1. YCu3As2 (space group P-3m1, No. 164): DFT-HSE06 calculated band gap 0.00 eV
2. Mg2RuAg (space group P4/mmm, No. 123): HSE12s elastic constant C33 148.3 GPa, elastic constant C44 69.91 GPa, highest zone-centre vibration of the computed cell 313.6 cm⁻¹, Poisson's ratio (Hill average) 0.263, longitudinal speed of sound in a polycrystal 5.126 km/s, transverse speed of sound in a polycrystal 2.905 km/s
3. HfZrN2 (space group P63/mmc, No. 194): DFT-PBEsol density of states within about 0.4 eV of the Fermi level 0.147 states/eV per atom
4. Zr2Fe (space group I4/mmm): DFT-PBEsol density of states within about 0.4 eV of the Fermi level 1.141 states/eV per atom, spin polarisation near the Fermi level -0.44 %, largest spin moment on one atom 0.778 μB, magnetocrystalline anisotropy (positive for an easy axis) 0.087 meV/atom, magnetocrystalline anisotropy per volume (positive for an easy axis) 0.795 MJ/m³, orbital moment of the most magnetic element 0.017 μB
5. BaSrPb2Br2 (space group R-3m, No. 166), m/n superlattice, m = 2, n = 2: DFT-r2SCAN volume 36.5 Å³ per atom
6. Mo2AlN (space group P-6m2, No. 187): DFT-PBEsol formation energy -0.39 eV per atom
7. Zr2Sn2S4Se3Te (space group P3m1, No. 156), m/n superlattice, m = 2, n = 2: rev-vdW-DF2 calculated band gap 0.00 eV
8. Rh8CuNi (space group P4/mmm, No. 123), m/n superlattice, m = 1, n = 1: DFT-PBEsol volume 13.0 Å³ per atom
9. Cs2LaReN4 (space group I-4): DFT-r2SCAN formation energy -0.77 eV per atom
10. PdPtSi (space group P4/nmm, No. 129): N12 formation energy -0.74 eV per atom
11. c-BP: DD-PBE0 calculated band gap 1.81 eV; vs expt.: band gap 2.0 eV (298 K)
12. In4PN2Sb (space group I-4, No. 82): DFT-r2SCAN formation energy -0.05 eV per atom
13. MgHgCd2Se4 (space group P2221), 2 + 2 superlattice: M08-SO calculated band gap 2.93 eV
14. Ti2TaNbBi2 (space group P21/m, No. 11), m/n superlattice, m = 2, n = 2: rSCAN (remark: doubtful: the average over energy may be far from the value at the Fermi level itself, and can even change the other way) density of states within about 0.4 eV of the Fermi level 0.636 states/eV per atom
15. LaYFe2C4 (space group P1, No. 1), m/n superlattice, m = 1, n = 1: DFT-PBEsol (remark: doubtful) magnetic moment 0.02 μB per atom
16. MoWN4 (space group P-6m2), 2 + 2 superlattice: DFT-HSE06 density 9.957 g/cm³, mean distance to the nearest neighbour 1.623 Å, lattice constant a 2.893 Å, lattice constant c 15.45 Å, mean distance from Mo to its 6 nearest neighbours 2.073 Å, mean distance from W to its 6 nearest neighbours 2.079 Å
17. ZrTaCo (space group Fmmm, No. 69): MACE-MPA-0 (machine-learned potential) formation energy -0.22 eV per atom
18. Sn2SeS (space group P-1, No. 2), m/n superlattice, m = 2, n = 2: r2SCAN+rVV10 mean distance from Se to its 5 nearest neighbours 2.998 Å
19. Ni2CuAuSn8 (space group P4/mmm, No. 123), m/n superlattice, m = 2, n = 2: DFT-r2SCAN formation energy -0.04 eV per atom
20. WMoRuRh (space group P4mm, No. 99), m/n superlattice, m = 3, n = 3: DFT (LDA) calculated band gap 0.00 eV
21. ZnSnO3, sheet, double layer, interlayer rotation 180°, O over a subsurface O site: HSE12s calculated smallest direct gap 0.446 eV
22. NbIn (space group R-3m): DFT-HSE06 calculated band gap 0.00 eV
23. PdNiSi (space group P4/nmm, No. 129): PBEsol+DMFT largest lasting moment of a d shell in the paramagnet 0.022 μB, largest instantaneous moment of a d shell 0.955 μB, mass enhancement of the quasiparticles 1.096
24. Na4SiGeO6 (space group Cm, No. 8), m/n superlattice, m = 2, n = 2: DFT-PBEsol volume 13.3 Å³ per atom